Calculated properties

- Ge–H bond oxidation in Ge(GeH3)F2-H (Ge cluster model) by aqueous HO2⁻, 3 additional explicit water molecules, 1 M etchant, stepwise oxidation: B3LYP-D4/C-PCM (remark: this method missed its lab check; ωB97M-V's barriers for Ge and SiGe are far above those from measured etch rates) Gibbs free energy rise ΔG (25 °C, between the two barrier-defining points of ωB97M-V) 100.3 kJ mol⁻¹